First-principles data

| formula | case | theory | remark | result |
|---|---|---|---|---|
| Si dangling bond (backed by three O) with B in place of the Si near the interface of SiO2 on Si(110) | 4.3 Å into the amorphous SiO2 from interface 2 | hybrid DFT (HSE06) | one site in one model; not checked against measurements | passivation reaction energy (negative if exothermic) exchanging atoms with α-rhombohedral B and Si (Fermi level at mid-gap of Si) -1.52 eV |
| a Si dangling bond (backed by two Ge and one Si) with B in place of the Si near the interface of HfO2/SiO2 on Si0.75Ge0.25(001) strained to Si | 0.6 Å into the Si0.75Ge0.25 from interface 4, the lower (001) face of Si0.75Ge0.25 against SiO2 | DFT (r2SCAN) | one site in one model; not checked against measurements | passivation reaction energy (negative if exothermic) exchanging atoms with α-rhombohedral B and Si (Fermi level at mid-gap of Si0.75Ge0.25) 0.68 eV |
| Si dangling bond (backed by three O) with B in place of the Si near the interface of SiO2 on Si0.75Ge0.25(110) strained to Si | 4.3 Å into the amorphous SiO2 from interface 2 | DFT (r2SCAN) | one site in one model; not checked against measurements | passivation reaction energy (negative if exothermic) exchanging atoms with α-rhombohedral B and Si (Fermi level at mid-gap of Si0.75Ge0.25) -1.59 eV |
| SiO2 on Si0.5Ge0.5(001) strained to Si | Si dangling bond (backed by two Si and one Ge, a centre of the Pb family) with B in place of the Si near the interface, 0.9 Å into the Si0.5Ge0.5 from interface 1 | DFT (r2SCAN) | one site in one model; not checked against measurements | passivation reaction energy (negative if exothermic) exchanging atoms with α-rhombohedral B and Si (Fermi level at mid-gap of Si0.5Ge0.5) 0.09 eV |
| B substituting for the Si atom at a dangling-bond site (three Si back bonds) near the HfO$_{2}$/Si(001) interface | 0.6 Å into the Si from interface 1, the upper (001) face of Si against HfO2 | hybrid DFT (HSE06) | one site in one model; not checked against measurements | passivation reaction energy (negative if exothermic) exchanging atoms with α-rhombohedral B and Si (Fermi level at mid-gap of Si) 0.64 eV |